DFT results

PBEsol ΔSCF on r2SCAN+rVV10 geometries gives a C atom (in C11H24N3Zr; bonded to 3 H, N and Zr) of reacted ZrCp(NMe2)3 (turned into C11H24N3Zr (with H from the slab, on Hf and O)) on hydroxylated m-HfO<sub>2</sub>(001) slab with 7.6 bridge-bonded OH per nm² of surface (areal coverage of 0.95 per square nanometer) (remark: not checked against measurements; other products may be lower) a C 1s XPS peak shift on the binding-energy scale, referenced to the C site bonded to 3 H and N in the gas-phase ZrCp(NMe2)3 precursor of -0.68 eV.
RPBE//rev-vdW-DF2 predicts that the reaction Ir(Me-amd)(CO)2* → Ir(CO)2* + Me-amd* on Ir(111) precovered with 11.2 Al per nm² (1.61 nm² cell, Me-amd: N,N'-dimethylacetamidinate) (remark: the surface itself rearranges; an adsorbed state may be short-lived; the search may have missed a lower arrangement of the layer) has an E<sub>TS</sub> − E<sub>IS</sub>, with the adsorbed reactant as initial state of 0.05 eV.
DFT (r2SCAN) gives a complex of Si substituting for Ge and Si substituting for Ge in quartz-type GeO<sub>2</sub> (charge 0, C1 symmetry, local vibrational mode: the 9th highest of 16, in a phonon gap) a fraction of the mode's kinetic energy on an O atom 1.62 Å from the defect's Si (larger fraction of 2 such atoms) of 0.05, a fraction of the mode's kinetic energy on an O atom 1.63 Å from the defect's Si (3rd largest fraction among 3 such atoms) of 0.04, a proportion of the vibrational mode's kinetic energy carried by an O neighbour 1.62 Å away from the Si of the defect (lesser share of 2 such neighbours) of 0.03 and an angle between the c axis and the displacement of the other of the two Si atoms in the defect of 35 degrees.
harmonic transition-state theory on RPBE//rev-vdW-DF2 gives the reaction CH<sub>3</sub>OH* → CH<sub>3</sub>O* + H* on Ru(0001) precovered with 1.3 hfac per nm² (1.59 nm² cell, hfac: hexafluoroacetylacetonate) (remark: the barrier may be too high, as the path starts above the reactants' lowest state; any barrier to entering the layer is left out) a decadic logarithm of the reactive sticking coefficient at 300 °C in the absence of blocking by the layer of -8.2.
optB88-vdW//rev-vdW-DF2 gives the reaction CoCp(CO)* → Co(CO)* + (Cp)* on Co/Si-terminated CoSi2(110) (remark: this method puts whole depositions too far uphill) a surface reaction energy ΔE, each adsorbate in its own cell of -0.63 eV.
DFT (r2SCAN) gives an O atom (bonded to 4 Zn; 3.09 Å from the defect) at interstitial H (charge -1; as a hydroxyl; nearest metals Zn at 2.4 Å, Zn at 2.6 Å, Zn at 2.7 Å, Zn at 2.9 Å and Zn at 3.0 Å) in indium zinc oxide (amorphous, 1 In per 5 Zn) (remark: not checked against measurements; a learned potential made the glass; it may ionize in a larger cell; metals trap two of the electrons, and in HSE06 such forms are almost never as stable as charge +1; without the cell's charged background, about 0.2 eV higher per unit of positive charge; with the core hole its sign may differ) a ΔE<sub>B</sub>(O 1s, initial state) with respect to the pristine-film O average of 0.03 eV and an initial-state oxygen 1s core-electron binding energy minus that of the same atom without the defect of 0.28 eV.
transition-state theory on RPBE with PBEsol's prefactor gives a single Fe adatom on W(211) (remark: the same calculation in r2SCAN+rVV10 missed its lab check on barriers) a k<sub>hop</sub>,2 per path, second-easiest direction (T = 25 °C) of 3.9e-12 s⁻¹, a k<sub>hop</sub>,2 per path, second-easiest direction (T = 100 °C) of 2.5e-07 s⁻¹, a k<sub>hop</sub>,2 per path, second-easiest direction (T = 250 °C) of 0.075 s⁻¹ and a k<sub>hop</sub>,2 per path, second-easiest direction (T = 400 °C) of 82 s⁻¹.
PBE0-D3(BJ)/SMD//B3LYP-D4 gives the Ge-Ge bond-breaking attack of HF<sub>2</sub>⁻(aq) on the GeH<sub>2</sub>(GeH<sub>3</sub>)-GeH<sub>3</sub> cluster model of germanium (with 2 extra water molecules treated explicitly, 1 mol L⁻¹ etchant, direct pathway involving no adduct) (remark: this method missed its lab check; a lower path may exist; ωB97M-V's barriers for Ge and SiGe are far above those from measured etch rates) a Gibbs energy of activation at 25 °C taken as the largest increase from the reactants or any preceding minimum of 155.9 kJ/mol and a log10 of the per-bond transition state theory rate in s⁻¹ at 25 °C in 1 M etchant of -14.5.
r2SCAN+rVV10 predicts that free-standing single layer of 1T-HfS<sub>2</sub> with one adsorbed cobalt atom (remark: depends on the cell's size; such values missed their lab check) has a (0/-1) defect level above the top of the valence band of 1.67 eV, a (0/-1) defect level below the bottom of the conduction band of -0.05 eV and a vacuum-referenced (0/-1) charge transition level of -5.03 eV.
HSE06 on r2SCAN geometries predicts that a Ga atom (bonded to 4 O; 2.93 Å from the defect) at an O vacancy holding two H (charge +2; as one H on metal and a hydroxyl; the missing O was bonded to 3 Ga; nearest metals Ga at 1.9 Å, Ga at 2.0 Å, Ga at 2.1 Å, Zn at 3.0 Å and Ga at 3.1 Å) in gallium zinc oxide (amorphous, 5 Ga per 1 Zn) (remark: such values missed their lab check; a learned potential made the glass) has a C_Q(⁷¹Ga) of 23.4 MHz.
r2SCAN ΔSCF on r2SCAN+rVV10 geometries gives a Ga atom (in CH4GaO; bonded to O and C, and to 2 O of the surface) of the adsorbed product of the step O-GaMe2* + H2O → O-GaMe(OH)* + CH4 (earlier: GaMe3 binds at O-H and loses Me as CH4) on hydroxyl-terminated bixbyite In<sub>2</sub>O<sub>3</sub>(111) with 3.4 bridging OH groups per square nanometer (areal coverage of 0.56 per square nanometer) (remark: not checked against measurements; the product may have lower forms) a Ga 2p3/2 XPS chemical shift vs. Ga bonded to 3 C in gas-phase TMGa of -1.58 eV, an initial-state Ga 2p3/2 chemical shift relative to Ga bonded to 3 C in gaseous trimethylgallium (GaMe3) of -0.83 eV and a final-state (screening) contribution to the Ga 2p3/2 core-level shift relative to Ga bonded to 3 C in gaseous GaMe3 of -0.75 eV.
DD-PBE0 on HSE06 geometries gives Si on Ga's site next to interstitial H in zinc-blende GaAs (F-43m) (charge +1, spin 1/2, about C3v symmetry) (remark: this charge is never the stable one) a spin population summed over all As atoms of 0.62 electrons, a spin population summed over all Ga atoms of 0.11 electrons, a spin population summed over all H atoms of 0.13 electrons and a spin population summed over all Si atoms of 0.13 electrons.